compound  space group  case  theory  remark  result
V2CrS4Se2  P3m1  -  rev-vdW-DF2  -  density of states N(E) averaged over approximately EF ± 0.2 eV 0.504 states/eV per atom; electron spin polarization in an energy window around EF -29.25 %; highest spin magnetic moment among all atomic sites 0.691 Bohr magnetons
A15 V3Sn  Pm-3n  -3.6% uniaxial strain along [111]  PBEsol+DMFT  -  largest persistent d-electron local moment in the paramagnet 0.365 Bohr magnetons; max. d-shell μ_inst 1.951 Bohr magnetons; quasiparticle mass enhancement 1.399
V3Ru3Ga2  R3m  -  r2SCAN+SOC  -  cell volume per atom 13.4 Å3/atom
Pd2Au3NiIn3  P-62m  at 5 GPa  r²SCAN  -  calculated Eg 0.00 eV
PbSn5Se6  C2/m  -  TM  -  formation enthalpy -0.47 eV per atom
ordered WFe3Si0.5Ge1.5  I4mm  -  MACE-MPA-0 (machine-learned potential)  -  lowest Γ-point phonon frequency excluding acoustic modes (imaginary reported as negative) 71.23 cm⁻¹
BaSr2CaS4  Cmmm  -3% biaxial strain in the (001) plane  GGA-PBEsol  -  cell volume per atom 25.8 Å3/atom
ZrGaCd2  I4/mmm  -  PET-OMAD-S (machine-learned potential)  without LO-TO splitting  highest optical phonon frequency at Γ 200 cm⁻¹
C32H34N2O2Se2  P-1  -  MS0  -  calculated direct band gap 1.097 eV
TaMo4  C2/m  -  AM05  -  calculated Eg 0.00 eV
InGaWO6  P-31c  -  vdW-DF-cx  doubtful: it includes the strain energy of another functional's geometry  formation enthalpy -2.09 eV per atom
MgY2  I4/mmm  +2.25% biaxial strain in the (100) plane, other dimensions held  r2SCAN+SOC  -  calculated Eg 0.00 eV